1. β-phase Si3N4 (0001) surface functionalized with fluorine at 6.0 atoms/nm² and NH at 6.0 groups/nm², etch step (*N)2(*NH)SiF + HF(g) → (*N)(*NH)SiF2 + *NH (HF breaking the Si-N back bond (to *N)), 1.50 nm² supercell: transition-state theory on rev-vdW-DF2//r2SCAN+rVV10 (remark: r2SCAN+rVV10 missed its lab check on barriers) log10 of the rate of crossing the barrier in s⁻¹ (from the gas at 1 Torr, per free site, 25 °C) -12.5, log10 of the rate of crossing the barrier in s⁻¹ (from the gas at 1 Torr, per free site, 250 °C) -6.3, log10 of the rate of crossing the barrier in s⁻¹ (from the gas at 1 Torr, per free site, 600 °C) -2.9, log10 of the rate constant of crossing the barrier in s⁻¹ (from the adsorbed state, 25 °C) -5.6
2. reaction in which HF2⁻, accompanied by NH4⁺, splits the Si–N bond of the silicon nitride model fragment SiH(OH)2-NHSiH3 in an aqueous medium, associative mechanism, not the lowest pathway located, 3 additional explicit waters, preformed etchant complex at 1 mol/L: r2SCAN-D4/SMD//B3LYP-D4 (remark: this method missed its lab check; ωB97M-V's Si-N barriers are far below those from measured etch rates) Gibbs energy barrier at 25 °C (largest rise from the reactants or any minimum reached first) 46.1 kJ/mol